Calculated properties

* BaSeWO<sub>6</sub> in P3: PBEsol (remark: without LO-TO splitting) top zone-centre optical mode 919 cm⁻¹
* ZrZn<sub>7</sub> in Fm-3m: HSE06 (remark: without LO-TO splitting) top zone-centre optical mode 228 cm⁻¹
* PbSe<sub>2</sub> (lead diselenide) in Pa-3: HISS computed lowest direct band-gap energy E<sub>dir</sub> 1.520 eV
* Na<sub>2</sub>YGaS<sub>4</sub> in I-4: r2SCAN (remark: doubtful: two programs disagree under PBEsol) m<sub>h</sub>* (harmonic average over directions) 2.720 m_e
* scheelite-type LuVO4 in I41/a, -1.2% biaxial strain in the (110) plane: r2SCAN lowest optical phonon frequency at Γ (imaginary shown as negative) 114.4 cm⁻¹, direction-averaged optical dielectric constant 4.898, static refractive index n(0) averaged over directions 2.213
* HgSnAs<sub>2</sub> in I-42d: LDA (remark: without LO-TO splitting) top zone-centre optical mode 225 cm⁻¹
* Sc<sub>4</sub>NiIr<sub>3</sub> in I4/mmm: HSE06 (remark: doubtful: it includes the strain energy of another functional's geometry) formation energy -1.06 eV/atom
* Mo<sub>3</sub>Co in Pm-3n: LDA (VWN) average DOS within approximately ±0.2 eV of the Fermi level 1.291 states/eV per atom, spin polarisation near the Fermi level -23.71 %, largest local spin magnetic moment μ<sub>spin</sub> 0.766 μB
* Ti<sub>2</sub>ZnSn in P4/mmm, with the lattice vectors of Ti<sub>2</sub>ZnAl: AM05 average DOS within approximately ±0.2 eV of the Fermi level 0.855 states/eV per atom, mean magnitude of the group velocity on the Fermi surface 3.101 10⁵ m/s
* orthorhombic Au1 Cu1 Mg6 Zn4 in Imm2, orthorhombic: r2SCAN calculated density 5.427 g/cm^3, average distance from each atom to its closest neighbor 2.723 Å, unit-cell parameter a 8.590 Å, b 9.132 Å, cell length c 5.210 Å, mean bond length at the Au site for 12-fold coordination 2.875 Å
* InGa4P5 in R3m, +2% uniaxial strain along [0001], other dimensions held: PBEsol lowest optical phonon frequency at Γ (imaginary shown as negative) 48.03 cm⁻¹
* FeSi-type RuGe, -2% strain applied along the [001] axis: PBEsol (remark: without LO-TO splitting) top zone-centre optical mode 302 cm⁻¹
* BaSrCdSb<sub>2</sub> in Cmc2<sub>1</sub>: MACE-MPA-0 (machine-learned potential) V/N 35.7 Å³ per atom
* ilmenite-type zinc metatitanate: LDA+U V/N 10.1 Å³ per atom
* Li<sub>2</sub>YScI<sub>8</sub> in C2/m: LAK (remark: doubtful) m<sub>h</sub>* (harmonic average over directions) 1.073 m_e
* α-calcium: GW (G0W0 from PBEsol) computed bandgap 0.00 eV; vs measured: band gap 0 eV (fcc, a metal, no gap)
* InAl<sub>2</sub>N<sub>3</sub> in I-4m2, +1% (001) biaxial strain, out-of-plane dimension fixed: revPBE0 computed lowest direct band-gap energy E<sub>dir</sub> 3.565 eV
* Ta<sub>2</sub>Ag in P4/nmm: vdW-DF-cx (remark: doubtful: it includes the strain energy of another functional's geometry) formation energy 0.13 eV/atom
* Ba2MgF6 in P-3m1: WC electron effective mass m* 0.80 m_e
* Hf<sub>2</sub>B in R3m: vdW-DF3-opt2 V/N 15.9 Å³ per atom
* Co<sub>3</sub>Si in P6<sub>3</sub>/mmc, under biaxial strain of +2% in the (10-10) plane: PET-MAD-S 1.6 (machine-learned potential) V/N 10.4 Å³ per atom
* Ga<sub>3</sub>N<sub>2</sub>As in P3m1, +2% (10-10) biaxial strain, out-of-plane dimension fixed: PBEsol lowest optical phonon frequency at Γ (imaginary shown as negative) 41.16 cm⁻¹
* Au<sub>2</sub>SiS<sub>3</sub> in Cc: HSE06 formation energy -0.31 eV/atom
* MgZn3F8 in Immm: PBEsol V/N 11.5 Å³ per atom